Computed values

Crystal, Symmetry, Case, Method, Remark, Result
Ti2ZrHfN4, Pmm2, -, HSE06, -, atomic volume 11 Å^3/atom
rhombohedral SnCdO3, -, (10-10) in-plane biaxial strain of +1.2%, r2SCAN, without LO-TO splitting, highest-frequency Γ mode without LO–TO splitting 614 cm⁻¹